Simulation summary

Task: estimate the LAK result for Pb4Be2S3Se3 (C2/m) (remark: doubtful: it includes the strain energy of another functional's geometry).
Answer: formation energy -0.65 eV per atom

Task: estimate the GGA-PBEsol result for NbVF6 (I4/mmm).
Answer: formation energy -2.79 eV per atom

Task: estimate the PET-OMat-S+D3(BJ) (machine-learned potential) result for HfTi2S6 (R-3).
Answer: formation energy -1.49 eV per atom

Task: estimate the TM result for MgCd5S2Te4 (P3m1).
Answer: formation energy -0.49 eV per atom